DFT results

formula & space group & case & experiment & functional & remark & result \\
\hline
orthorhombic V$_{5}$Tl & Cmmm, #65 & - & - & HSE06 hybrid DFT & - & incompressibility 177 GPa \\
orthorhombic MgY$_{2}$Ag & Amm2, #38 & - & - & HSE06 hybrid DFT & - & calculated band gap 0.00 eV \\
rhombohedral Na$_{3}$LaCl$_{6}$ & R3, #146 & - & - & HSE06 hybrid DFT & - & density 2.488 g/cm³; avg. NN distance r$_{NN}$ 2.789 Å; lattice constant a 7.123 Å; lattice parameter c 19.17 Å; average distance from the La site to its 6 nearest neighbors 2.797 Å \\
cubic Re$_{3}$Pt & Pm-3m, #221 & using the Mn$_{3}$Pt cell parameters & - & HSE06 hybrid DFT & - & D(E) averaged from about 0.2 eV below to about 0.2 eV above E$_{F}$ 0.468 states/eV per atom; mean carrier speed at the Fermi energy 8.160 10⁵ m/s \\
monoclinic C$_{8}$H$_{5}$NiS$_{5}$ & P2$_{1}$, #4 & at 1.5 GPa & - & HSE06+D3(BJ) & - & magnetic moment 0.05 Bohr magnetons per atom \\
orthorhombic Mn$_{3}$Sn$_{2}$ & Pnma, #62 & (001) biaxial strain, ε = -1.5% & - & HSE12 & doubtful & mean atomic volume 20.7 Å³ per atom \\
triclinic La$_{4}$Ga$_{3}$FeO$_{12}$ & P-1, #2 & - & - & rMS-RPBEl & - & maximum local spin moment 4.058 μ_B \\
Cu3Au-type PtNi$_{3}$ & - & non-spin-polarized & PtNi3 (cP4, Pm-3m): a = 3.67 Å & DFT (PBEsol) & - & lattice constant a 3.588 Å; density 13.34 g/cm³; avg. NN distance r$_{NN}$ 2.537 Å \\
MnIr2Al3 & P4/mmm & -1.2% biaxial strain in the (110) plane & - & optB86b-vdW & - & calculated band gap 0.00 eV \\
orthorhombic Cu$_{2}$CdSiTe$_{4}$ & Fmm2, #42 & - & - & HSE06 hybrid DFT & - & calculated band gap 1.33 eV \\
tetragonal MgSc$_{2}$Fe & P4/mmm, #123 & (001) biaxial strain, ε = +2% & - & r2SCAN meta-GGA & - & strain perpendicular to the (001) plane -2.097 % \\
tetragonal Zr$_{3}$Sb$_{4}$ & I4/mmm, #139 & - & - & DFT (PBEsol) & - & mean atomic volume 22.6 Å³ per atom \\